La2Rh2Au [P4/mbm] / DFT-r2SCAN / La 5d contribution to N(E_F) in states per eV per La atom 0.69 / La 4f contribution to N(E_F) in states per eV per La atom 0.070 / Rh 4d contribution to N(E_F) in states per eV per Rh atom 0.41 / Au 5d contribution to N(E_F) in states per eV per Au atom 0.094
Zr6Zn23Si [Fm-3m] / DFT-r2SCAN / Zr 4d contribution to N(E_F) in states per eV per Zr atom 0.64 / Zn 3d contribution to N(E_F) in states per eV per Zn atom 0.008 / Si 3p contribution to N(E_F) in states per eV per Si atom 0.036
EuCo2(AsO4)2 [R-3] / r2SCAN+U / Eu 5d contribution to N(E_F) in states per eV per Eu atom 0.001 / Eu 4f contribution to N(E_F) in states per eV per Eu atom 1.54 / Co 3d contribution to N(E_F) in states per eV per Co atom 0.003 / As 4s contribution to N(E_F) in states per eV per As atom 0.00 / As 4p contribution to N(E_F) in states per eV per As atom 0.00 / O 2p contribution to N(E_F) in states per eV per O atom 0.001
Ta5W [Cmmm] / DFT-r2SCAN / Ta 5d contribution to N(E_F) in states per eV per Ta atom 0.97 / W 5d contribution to N(E_F) in states per eV per W atom 0.61